Simulation summary

## HfPtS3Te (P3m1)
DFT (LDA) results
volume per atom: 21.3 Å^3/atom

## InCu3Au2 (P-6m2)
DFT-r2SCAN results
calculated band gap: 0.00 eV